crystal; system; method; remark; ΔE_ads before reaction (negative if bound) [eV]; energy of reaction between isolated reactants and isolated products [eV]
amorphous SiO2 with 4.1 OH per nm²; "reaction O-SiH(NMe2)2* + H2O → O-SiH(NMe2)(OH)* + HNMe2 (co-reactant's ligand exchange; following O-H* + SiH(NMe2)3 → O-SiH(NMe2)2* + HNMe2; the grafted Si is bonded to one O of the surface), 1.45 nm² cell"; RPBE//r²SCAN+rVV10; "not checked against measurements; one patch of a glass that a learned potential made"; -0.10; -0.71